| Formula | Space group | Method | Calcium 3d density of states at the Fermi energy per eV per calcium atom | Palladium 4d density of states at the Fermi energy per eV per palladium atom | Silver 4d density of states at the Fermi energy per eV per silver atom |
|---|---|---|---|---|---|
| Ca4PdAg3 | #25 | r2SCAN meta-GGA | 0.39 | 0.096 | 0.024 |